Computed values

compound & theory & remark & ΔE$_{hop}$, easy direction [eV] \\
\hline
a single Al adatom on bare TiN(100) & rev-vdW-DF2 & the same calculation in r2SCAN+rVV10 missed its lab check on barriers & 0.555 \\
a single Cu adatom on W(110) with Mn in a quarter of its top layer & PBEsol & not checked against measurements; a lower route may have been missed; the added element's arrangement is assumed & 0.438 \\